First-principles data

Ag₂KPSe₄ [I4̄2m], (100) face, 13.7 Å thick; r2SCAN; electron affinity (EA) 3.59 eV
In₃Ti [I4/mmm]; PBEsol; E_form -0.11 eV atom⁻¹
Al₂GaIn₃N₄P₂ [C2]; mBEEF (remark: doubtful: it includes the strain energy of another functional's geometry); alloy formation enthalpy from the Imm2 parent compounds Ga₂AlN₂P and In₂AlN₂P 11.08 meV/atom
Fe2Si [P-3m1], Sb substituting for Si, 25% Sb; r2SCAN; cell length a 4.020 angstrom; c-axis lattice parameter 5.250 angstrom; mean dopant–neighbour distance over the 8 closest atoms 2.652 angstrom; volumetric strain based on volume per atom 15.48 %
PtTa [Pmma], neutral Pt_Ta (site 1 of 2), 24-atom supercell, Ta-rich conditions; PET-MAD-S 1.6 (machine-learned potential); defect formation enthalpy ΔH_f 1.27 eV
Mo₂NiPd₁₁Zn₂ [I4/mmm]; PBEsol; atomic volume 14.1 Å3/atom
Ag₂Cu₇ [C2/m]; r2SCAN; atomic volume 12.8 Å3/atom
Ru₃Ta [P6₃/mmc], (0001) face, 4.3 Å thick; r²SCAN+D3(BJ)-ATM; average DOS within approximately ±0.2 eV of the Fermi level 1.149 states/eV per atom